Computed values

Task: estimate the DFT (PBEsol) result for Cu2SO in Fmmm (remark: doubtful: the cell and its end members may not have kept one structure).
Answer: energy of mixing from CuO and CuS in the P42/mmc structure 93.20 meV/atom